formula & symmetry & system & method & remark & result \\
\hline
bare tungsten(110) & - & reaction [I]* + Hf(NMe2)4 → NMe2* + [I]Hf(NMe2)3 (Hf(NMe2)4 = tetrakis(dimethylamido)hafnium) at a full inhibitor layer of iodoethane (bound by EtI → C2H4* + I* + ½ H2; 2.7 per nm²), less one molecule per cell,, 1.48 nm² cell & r2SCAN+rVV10 & not checked against measurements; the reference layer relaxed to a lower form & energy of the adsorbed products relative to the separated reactants -1.04 eV; overall energy change of reaction from isolated reactants to isolated products -0.19 eV \\
AlMe3 adsorbed on amorphous SiO2 with 4.1 Si-CH3 per nm² & - & coverage 0.69 per nm², reacted: split into AlC2H6 (on O) and CH3 (on Si), 1 Al-C bond opened & rev-vdW-DF2//r2SCAN+rVV10 & not checked against measurements; one small patch, and a learned potential made the glass; counts from the monomer, though the vapour can be largely dimers; other products may be lower & E$_{ads}$ for reactive adsorption from the gas phase (negative if exothermic) -1.98 eV \\
the reaction CHCHCHC* → CHCHCH* + C* on Si-terminated tetragonal WSi2(112) & - & - & r2SCAN+rVV10//rev-vdW-DF2 & the same calculation in rev-vdW-DF2 missed its lab check; the surface itself rearranges; the barrier may be too low, as DFT didn't follow the whole path; a much lower path may exist & reaction barrier measured from the adsorbed reactant 1.84 eV \\
aqueous half-reaction [CrO3F]⁻ + 2 H2O + 3 H⁺ + 3 e⁻ ⇌ [CrF(OH)3(H2O)2]⁻ & - & - & ωB97M-V/C-PCM//B3LYP-D4 with no outer waters & the same calculation in ωB97M-V/SMD missed its lab check & E⁰ vs. standard hydrogen electrode 1.06 V \\
dimerized Si(100)-(2×1) with one terminal Si-F bond per dimer atom & - & etch step F2(g) → F (on a further Si and a further Si) + F (on a further Si), with the surface's Si-Si parted (the first reaction of F2 near the Si-O back bond of (*O)2(*SiF)SiF; O inserted in two of its back bonds), 1.18 nm² cell & RPBE//r2SCAN+rVV10 & not checked against measurements & reactant adsorption energy (negative if bound) 0.12 eV; energy of reaction (infinitely separated reactants to product) -4.87 eV \\
gas-phase reaction Y(SH)3 → Y(SH)2 + SH & - & - & ωB97M(2)//PBE0-D3(BJ) & not checked against measurements & bond dissociation enthalpy at 298 K 391.9 kJ/mol \\
Σ61 (954)[-111] symmetric tilt grain boundary in fcc Rh & - & - & RPBE & not checked against measurements & separation energy 3.07 J m⁻² \\
the reaction CH3Cl* → CH3* + Cl* on Si-terminated IrSi(011) (axes b < a < c) & - & - & optB88-vdW//rev-vdW-DF2 & not checked against measurements & ΔE$_{r}$ (each adsorbed species calculated separately) -1.98 eV \\
InGaZnO$_{4}$ (amorphous, low density, 4.75 g/cm³) & - & In atom (bonded to 6 O at 2.07 to 2.56 Å), defect-free, quenched sample 3 & r2SCAN meta-GGA & such values missed their lab check, which had only other elements; a learned potential made the glass; the sign means little, as η is near 1 & ¹¹⁵In quadrupolar coupling constant C_Q -238 MHz; quadrupole asymmetry parameter η 0.93 \\
uncovered (111) face of CoSi$_{2}$ with a terminal silicon–cobalt–silicon trilayer & - & surface Co atom (bonded to 7 Si, and to Cl of the adsorbate; 0.5 Å below the adsorbate-free surface's top heavy atom) beside reacted SiMe2Cl2 (split into C2H6ClSi (on Co) and Cl (on Co and Si)), coverage 0.91 per nm² & RPBE ΔSCF on r2SCAN+rVV10 geometries & its lab check passed, but had no case like this; other products may be lower & XPS chemical shift of Co 2p3/2 from the substrate component -0.28 eV \\
unimolecular gas-phase decomposition of the rearranged CHClBrI monocation to CHClBr⁺ + I & - & - & ωB97M-V//ωB97X-D3(BJ) & not checked against measurements & 0 K dissociation energy 0.40 eV \\
amorphous Si$_{46}$N$_{32}$C$_{26}$H$_{28}$ (SiCN:H, [H] = 21 at.%) & - & reaction Si-C + NH3 → Si-NH2 + H-C of one molecule with one Si-C bond, at one 1.88 Å bond picked as typical, with the attacked Si bonded to 2 N and 2 C, and the leaving C to 1 H and 3 Si at angles of 109°, 114° and 116° to the bond & r2SCAN+rVV10 & this method missed its lab check on reaction energies; the glass is a bond-switching model; this glass's gap and easiest reactions may be those of defects & net reaction energy E$_{rxn}$ (reference: molecule in vacuum and empty glass matrix, negative values favorable) 0.05 eV \\
wurtzite GaN with Mg on 6.25% of the cation sites and W on 2.08% of the cation sites & - & stress-free, one quasi-random Ga44Mg3WN48 cell, single domain & DFT-LDA & the same calculation in r2SCAN+rVV10 missed its lab check & piezoelectric strain constant d$_{33}$ 3.4 pm/V; piezoelectric strain constant d$_{31}$ -1.7 pm/V; piezoelectric strain constant d$_{15}$ -3.4 pm/V; thin-film piezoelectric coefficient d33,f along c, substrate-clamped 2.48 pm/V \\
gas-phase dissociative ionization e⁻ + GeH3Ph → GeH3 + Ph⁺ + 2 e⁻ & - & - & ωB97M-V//ωB97X-D3(BJ) & not checked against measurements & E$_{th}$ (thermochemical, 0 K) 11.79 eV \\
Ru(0001)-(2×2) with 0.25 ML of O in hcp sites & - & Cl atom (bonded to 3 Ru of the surface; one of 2 alike) of reacted SiCl4 (split into Cl2Si (on O and Ru) and 2 × Cl (on Ru)), coverage 0.99 per nm² & r2SCAN ΔSCF on r2SCAN+rVV10 geometries & not checked against measurements; other products may be lower & Cl 2p3/2 core-level shift (CLS) from Cl bound to Si in gas-phase SiCl$_{4}$ after conversion to the vacuum scale by adding the adsorbate-free surface's work function -3.08 eV; initial-state contribution to the Cl 2p3/2 core-level shift relative to Cl bonded to Si in gas-phase SiCl$_{4}$, with the work function of the adsorbate-free surface added 0.43 eV; Cl 2p3/2 BE shift due to final-state effects, referenced to Cl bound to Si in SiCl$_{4}$ vapor (WF of the adsorbate-free surface added to the BE) -3.51 eV \\
gaseous AlMe2(O2CH) & - & - & PBE0-D3(BJ) & - & magnitude of the dipole moment 1.04 D; HOMO energy level -7.69 eV; calculated E$_{LUMO}$ − E$_{HOMO}$ 6.88 eV; zero-point energy (ZPE) 251.9 kJ/mol; S⦵(298 K) 370 J/(mol K); harmonic IR peak position of the most intense band 736 cm-1 \\
thermal ALD of Mo on Mo(110) from Mo(CH2CHCH2)Cp(CO)2, then chd & - & doses: 10 Pa for 2 s then 100 Pa for 10 s, with 5 s purges, chd: 1,3-cyclohexadiene & a mean-field microkinetic model on r2SCAN+rVV10//rev-vdW-DF2 (worse than guessing on published processes) & this model missed its lab check; the precursor already loosens a ligand as it lands; the model has no sink for the precursor's carbon, so any that stays limits growth; no growth of Mo, with solid C favoured; that may be false, as this functional puts deposition too far uphill & net Mo GPC at 100 °C 0.00 atoms/nm²; net Mo GPC at 200 °C 0.00 atoms/nm²; net Mo GPC at 300 °C 0.00 atoms/nm²; net Mo GPC at 400 °C 0.00 atoms/nm² \\
ordered InAs$_{0.25}$P$_{0.75}$ & P-43m, no. 215 & H substituting for P, an ordered alloy, with the pure elements as reservoirs & r2SCAN+rVV10 with HSE06 band edges & not checked against measurements & formation energy ΔE$_{f}$ with the Fermi level at the center of the bandgap 2.40 eV; most stable charge state with the Fermi level at midgap 0.00 e \\
selenium adatom defect on an unsupported 2H-WSe$_{2}$ monolayer with 2% in-plane biaxial tensile strain & - & - & dielectric-dependent range-separated hybrid r2SCAN & - & stable charge state at midgap Fermi level 0.00 e; single stable charge state 0.00 e \\
bare GaAs(001)c(4×4)α slab & - & reaction CBr4(g) → CBr3* + Br* (dissociative adsorption; CBr3 goes to the As atom and Br to the Ga atom) at the two atoms of one dimer (bare Ga and bare As), the dimer is the middle one of its block, 1.28 nm² cell & r2SCAN+rVV10 & this method missed its lab check on barriers & activation barrier relative to the adsorbed state 0.30 eV; TS energy vs. separated reactants -0.53 eV; reverse barrier 1.57 eV; energetic span of the reaction path (largest rise from any state to a later one) 0.30 eV \\
amorphous Hf0.5Zr0.5O2 on amorphous SiO2 & - & O atom (bonded to 1 Si at 1.59 Å and 1 Hf at 2.04 Å with an angle of 127°; 0.5 Å into the amorphous Hf0.5Zr0.5O2 from the interface) in a stack & HSE06 ΔSCF & atoms' shifts narrowly missed their lab check; one small model of the interface & O 1s chemical shift from the average binding energy in the bulk-like region of the amorphous Hf$_{0.5}$Zr$_{0.5}$O$_{2}$ 0.35 eV \\
4H-SiC & - & B substituting for C, 4H polytype, charge +1, spin 1, on the quasi-cubic site of C, about Cs symmetry, nucleus: C with 4 Si at 1.88 to 1.90 Å, 3.09 Å from the atom with the most spin, mean of 4 alike & HSE06 hybrid DFT & the ground state is unsure & A$_{iso}$(¹³C) 5.07 MHz; ¹³C anisotropic hyperfine parameter b (A∥ = a + 2b) 3.66 MHz; net unpaired spin inside the atomic Voronoi polyhedron 0.077 electrons; s-orbital spin population in the atom's PAW sphere 0.003 electrons; net p-electron spin within the atom's projector augmented-wave sphere 0.047 electrons \\
Si$_{28}$B$_{6}$P$_{4}$O$_{75}$ glass (a borophosphosilicate with Si, B and P in the atomic proportions 14:3:2) & - & reaction B-O + H2 → B-H + H-O of one molecule with one B-O bond, at one 1.35 Å bond picked for a low transition state, with the attacked B bonded to 3 O, and the leaving O to 1 B and 1 Si at an angle of 134° to the bond, at the transition state & r2SCAN+rVV10 & the glass is a bond-switching model; the highest of 2 saddles; the attacked bond doesn't fully break & imaginary vibrational frequency with the remaining glass atoms frozen 275 cm-1; separation between the B under attack and the departing O 1.42 Å; distance from the molecule-derived attacking H to the attacked B site 1.39 Å; internuclear distance r between the attacking and transferred H atoms of the molecule 0.99 Å; separation between the departing oxygen and the hydrogen being transferred 2.30 Å \\
gas-phase dissociative ionization e⁻ + NbEtCl4 → NbCl4⁺ + C2H5 + 2 e⁻ & - & - & PBE0-D3(BJ)//ωB97X-D3(BJ) & not checked against measurements & E$_{th}$ (thermochemical, 0 K) 9.28 eV \\